DFT results

r²SCAN+rVV10 run on alpha-cristobalite SiO₂ (101) surface carrying 4.9 × 10¹⁴ single silanols/cm², band of the symmetric C-H stretch of CH3 bonded to N (5 modes per cell) at the reacting site after the step Hf-O-H* + Zr(NMe2)4 → Hf-O-Zr(NMe2)3* + HNMe2 (earlier: HfCl4 binds at O-H and loses Cl as HCl, then H2O replaces the grafted group's Cl with OH, releasing HCl (three times)), simulation cell of 1.6 nm² (remark: the product may have lower forms) finished: mean length of the stretching bonds = 1.101 Å, Cartesian force constant between the bond's two atoms (along the bond) = 27.3 eV/Å²